Computed values

Experimentally, undoped HgSe (F-43m) has a band gap of 0.0 eV (zero-gap material). With vdW-DF, we obtain for a Bi_{Se} center in cinnabar-type HgSe (1 out of 12) (remark: doubtful: the moment doesn't fit the electron count, so bands are partly filled on this k-mesh) a calculated widest band gap in the vicinity of the Fermi level of 0.216 eV and a calculated highest occupied to lowest unoccupied eigenvalue gap of 0.000 eV.
In experiments on CdIn2S2Se2 (phase not stated), the band gap is 1.95 eV (298 K). With HSE06 hybrid DFT, we obtain for CdIn2S2Se2 (C2) a calculated widest band gap in the vicinity of the Fermi level of 2.123 eV and a calculated highest occupied to lowest unoccupied eigenvalue gap of 2.123 eV.